Computed values

Compound & Case & Functional & Remark & Result \\
\hline
O diffusion along the Σ9 (114)[1-10] symmetric tilt grain boundary in bcc Mo & - & DFT-PBEsol & the same calculation in r2SCAN missed its lab check; the saddle lies below the minimum in this method, so it's no true barrier & activation energy difference relative to bulk diffusion, along the easiest direction 0.92 eV; Qgb − Qv + E_seg (minimum over directions, E_seg < 0 for segregation) -1.51 eV \\
Au self-diffusion along the Σ7 (321)[-111] symmetric tilt grain boundary in fcc Au & - & RPBE & the same calculation in r2SCAN missed its lab check; may depend on the cell's width & activation energy difference relative to bulk diffusion, along the easiest direction -0.36 eV \\
Ga diffusion along the Σ5 (210)[001] symmetric tilt grain boundary in fcc Al & - & DFT-r2SCAN & this method missed its lab check; may depend on the cell's width & activation energy difference relative to bulk diffusion, along the easiest direction -0.67 eV; Qgb − Qv + E_seg (minimum over directions, E_seg < 0 for segregation) -0.95 eV \\
Pt diffusion in the Σ9 symmetric tilt grain boundary of fcc Cu with (221) boundary plane and [1-10] tilt axis & - & DFT-r2SCAN & this method missed its lab check; may depend on the cell's width & activation energy difference relative to bulk diffusion, along the easiest direction -1.19 eV; Qgb − Qv + E_seg (minimum over directions, E_seg < 0 for segregation) -1.31 eV \\
Ir self-diffusion along the coherent interface of Ir(111) with Ru(0001) & heterointerface cell of 1:1 surface cells at 0°, Ru lattice strained to fit by 0.5% and 0.5% & DFT-r2SCAN & this method missed its lab check; an idealized interface; metastable, as the host can rebuild around the defect & activation energy difference relative to bulk diffusion, along the easiest direction -0.04 eV \\
Ru self-diffusion along the Σ7 (21-30)[0001] symmetric tilt grain boundary in hcp Ru & - & DFT-r2SCAN & this method missed its lab check; may depend on the cell's width & activation energy difference relative to bulk diffusion, along the easiest direction -3.17 eV \\